DFT results

The band of the scissor of OH2 bonded to Mg (one mode per cell) at the reacting site before the step Mg-O-H* + HfCl4 → Mg-O-HfCl3* + HCl (earlier: MgCp2 binds at O-H and loses Cp as CpH, then H2O replaces the grafted group's Cp with OH, releasing CpH) on (101) surface of α-cristobalite SiO2 with 4.9 Q³ silanols/nm² (computational cell 1.6 nm² in area) was studied in GGA-PBEsol (remark: such values missed their lab check in r2SCAN+rVV10; other bonds also changed, which the equation doesn't show), where its wave number (harmonic) equals 1574 cm^-1.